r2SCAN+rVV10 run on bare NiAl(110) surface, surface Ni atom (bonded to 6 Al and 4 Ni, and to C of the adsorbate; level with the adsorbate-free surface's top heavy atom) beside reacted COS (split into CO (on Ni) and S (on Al and Ni)), surface coverage 1.08 nm⁻² (remark: other products may be lower) finished: shortest bond length Ni-Al = 2.48 Å, longest bond length Ni-Al = 2.56 Å, shortest bond length Ni-Ni = 2.84 Å, longest bond length Ni-Ni = 2.96 Å, bond length Ni-C (to the adsorbate) = 1.75 Å